compound	symmetry	method	bulk modulus [GPa]
LiBaThZnSi2	P3m1	r²SCAN	58
HfSi2P4	R3m	r²SCAN	37
Ra7H12Cl2	P-6	r²SCAN	30
Y2Hf7N10	C2/m	r²SCAN	186
Ta3Ga2C2	P-3m1	r²SCAN	196
Y2CoOs3Si4	C222	r²SCAN	170
NiIrGa3	P3m1	r²SCAN	156
Ti9O2N4	P-3c1	r²SCAN	231
Cu4Zn2InO8	I4/mmm	r²SCAN	144
SrMg4Ge3	P4/mmm	r²SCAN	53
Bi5O7I	Ibca	r2SCAN+rVV10	31
WNi9Zn2	I4/mmm	r²SCAN	209
TiGe2NbO6	P1	r²SCAN	35
WRe3C2	P-6m2	r²SCAN	408
NaU2Hf4P7	P-6m2	r²SCAN	88
Sc2Zr3In10Pb5	F222	r²SCAN	69
Li4MgZr3N6	Cm	r²SCAN	148
Li10Sr5Ge4SiO20	I-4	r²SCAN	93
Mg3WN4	Pmn2_1	r2SCAN+rVV10	132
BaSrC3	Cm	r2SCAN+rVV10	58
WRu2Os	Pmmn	r²SCAN	353
NiCuC	P-3m1	r²SCAN	206
RbYO2	R-3m	r2SCAN+rVV10	91
ZnIn2GeN4	I-42m	r2SCAN+rVV10	162